## BiSbSTe2 (space group R3m), -2.4% biaxial strain in the (0001) plane
PBE+D3(BJ) results
mean electron effective mass: 0.14 m_e

## MoO3, sheet, -0.75% biaxial strain in its plane
GLLB-SC results
mean electron effective mass: 0.59 m_e